Simulation summary

With PBE0-D3(BJ), we obtain for gaseous ZrBr (remark: spin-orbit coupling is treated only roughly; a ground state's spin is unsure) an interatomic distance between the central zirconium atom and the bromine atom of the ligand of 2.498 Å, an IAO atomic charge at the Zr centre of 0.40 e and a q_Bader(Zr), central atom of 0.66 e.